{"formula": "ThCr2Si2-type YIr₂Si₂", "xc": "r²SCAN", "logarithmic average phonon frequency ω_log [meV]": 21.1, "twice the first moment of the Eliashberg function α²F(ω) in r2SCAN [meV²]": 302}
{"formula": "Sr2Hg2PbBi", "sg": "P3m1", "case": "no spin", "xc": "r²SCAN", "enthalpy of formation [eV per atom]": -0.60}